hexagonal Ca5Al5Sn (P-6m2, hexagonal) / DFT (r2SCAN) / absorption of a small sphere in water (400 to 700 nm) 16 μm²/μm³ / absorption of a small sphere in water (700 to 1350 nm) 4.8 μm²/μm³
tetragonal ZrV2Ga2 (I4/mmm, tetragonal) / DFT (r2SCAN) / absorption of a small sphere in water (400 to 700 nm) 13 μm²/μm³ / absorption of a small sphere in water (700 to 1350 nm) 4.6 μm²/μm³